crystal & theory & remark & result \\
\hline
SiO* on Al-terminated RuAl(100) & rev-vdW-DF2 & - & shortest interfacial O–Al bond, adsorbate O to surface Al 1.96 angstrom; shortest interfacial Si–Al bond, adsorbate Si to surface Al 2.46 angstrom; r(O–Si) within the adsorbate 1.77 angstrom \\
O atom adsorbed on the Al/Co-terminated (110) surface of CoAl & rev-vdW-DF2 & - & shortest interfacial O–Al bond, adsorbate O to surface Al 1.82 angstrom; shortest interfacial O–Co bond, adsorbate O to surface Co 1.94 angstrom \\
CF$_3$C(O)CC(CF)O adsorbed on the Al-terminated θ-CuAl$_2$(001) surface & rev-vdW-DF2 & the surface itself rearranges; some starts fell apart, so it may be short-lived & shortest interfacial O–Al bond, adsorbate O to surface Al 1.79 angstrom; shortest interfacial C–Al bond, adsorbate C to surface Al 1.94 angstrom; shortest interfacial F–Al bond, adsorbate F to surface Al 1.90 angstrom; longest O–C bond in the adsorbed species 1.35 angstrom; max. C-C bond length (adsorbate) 1.53 angstrom; longest C–F bond in the adsorbed species 1.59 angstrom \\
CH3OH adsorbed on Al/Ir-terminated IrAl(110) & rev-vdW-DF2 & - & shortest interfacial O–Al bond, adsorbate O to surface Al 2.01 angstrom; longest C–H bond in the adsorbed species 1.10 angstrom; r(C–O) within the adsorbate 1.46 angstrom; r(O–H) within the adsorbate 0.98 angstrom \\